Calculations on a neutral magnesium vacancy defect (site 1 of 2) in ordered MgSn0.5Si0.5N2 [No. 82] (supercell size: 32 atoms) with mBJ yield a net spin moment of the cell of 2 μB and a largest spin moment on one atom of 0.394 μB.

With GGA-PBEsol, we obtain for a neutral oxygen vacancy defect (site 3 of 6) in CdMnTi2O6 [No. 7] (supercell size: 40 atoms) (remark: not the ground state) a net spin moment of the cell of 20 μB and a largest spin moment on one atom of 3.928 μB.

With PBE+D3, we obtain for a neutral silicon vacancy defect (site 1 of 2) in ordered Ge0.5Si2.5N4 [No. 82] (supercell size: 28 atoms) a net spin moment of the cell of 4 μB and a largest spin moment on one atom of 0.787 μB.

Calculations on a neutral Ge vacancy (next to 1 Ge and 3 Si) in Ge2Si3 [C2/m] (30-atom cell) with GGA-PBEsol yield a net spin moment of the cell of 0.098 μB and a largest spin moment on one atom of 0.013 μB.